Calculated properties

We ran r²SCAN+rVV10 on KInAs [C2/m] and found that its mean electron mass is 0.27 m_e.
When Ba₂CeCdS₅ [Cmc2₁] is calculated with r²SCAN+rVV10, the mean electron mass is 42.00 m_e.
We ran r²SCAN+rVV10 on BaLaNiS₃ [Cmcm] and found that its mean electron mass is 2.40 m_e.
We ran r²SCAN+rVV10 on Sr₂CuO₂Br₂ [I4/mmm] and found that its mean electron mass is 1.10 m_e.
We ran r²SCAN+U on barium manganese niobate [P3̄m1] and found that its mean electron mass is 0.88 m_e.
When Ba3SrIrO6 [R-3c] is calculated with r2SCAN meta-GGA, the mean electron mass is 5.10 m_e.
When CsKMnF₄ [I4mm] is calculated with r²SCAN+U, the mean electron mass is 0.51 m_e.
When KGa₃Cl₈ [C2/m] is calculated with r²SCAN+rVV10, the mean electron mass is 1.50 m_e.
When K₂BaZn₂Se₄ [C2/m] is calculated with r²SCAN+rVV10, the mean electron mass is 0.28 m_e.
When KNaHfS₃ [C2/m] is calculated with r2SCAN meta-GGA, the mean electron mass is 0.99 m_e.
We ran r²SCAN+rVV10 on Tl₂NpI₂Br₄ [C2/m] and found that its mean electron mass is 13.00 m_e.
When PdSiS [Pca21] is calculated with r2SCAN meta-GGA, the mean electron mass is 0.21 m_e.
We ran r²SCAN+rVV10 on C6H10Cl6N4Sn [P21/c] and found that its mean electron mass is 1.40 m_e.
We ran r2SCAN meta-GGA on RbAu(SeO₄)₂ [P1̄] and found that its mean electron mass is 12.00 m_e.
When Bi₆SiTe₁₀ [R3̄m] is calculated with r²SCAN+rVV10, the mean electron mass is 0.43 m_e.
We ran r²SCAN+rVV10 on Rb₂CdP₂Se₆ [P2₁/c] and found that its mean electron mass is 0.86 m_e.
We ran r²SCAN+rVV10 on ordered Ba₀.₈Sr₀.₂Br₂ [I4/m] and found that its mean electron mass is 0.93 m_e.
When C₁₆H₁₃BN₂ [P2₁] is calculated with r²SCAN+rVV10, the mean electron mass is 2.60 m_e.
We ran r²SCAN+U on Sr2CrO3Cl [P4/nmm] and found that its mean electron mass is 4.80 m_e.
When C₁₂H₁₆OSi [P2₁] is calculated with r²SCAN+rVV10, the mean electron mass is 7.30 m_e.
When CaPbVCl6 [P-31c] is calculated with r²SCAN+U+rVV10, the mean electron mass is 1.30 m_e.
When Sr₂LaNbO₆ [P2₁/c] is calculated with r2SCAN meta-GGA, the mean electron mass is 1.10 m_e.
We ran r2SCAN meta-GGA on Ba₃Sc₂O₅Se [P4/mmm] and found that its mean electron mass is 0.63 m_e.
When NaCa₂GaCl₆ [R3] is calculated with r²SCAN+rVV10, the mean electron mass is 1.10 m_e.